When C$_{5}$GdTa$_{4}$ in R$\bar{3}$m (element: C, temperature: 2000, vacancies: 2) is calculated with PET-OMat, by classical dynamics (remark: an upper limit), the log10 C self-diffusivity (or upper limit) in MD simulations with a universal machine-learned force field at T = 2000 K and 2% C-site vacancy concentration is -8.18 cm²/s.